Computed values

formula	space group	method	remark	surface energy [J/m²]
orthorhombic CdSiN2 (210) surface	Pna21	r²SCAN+rVV10	may be polar	2.12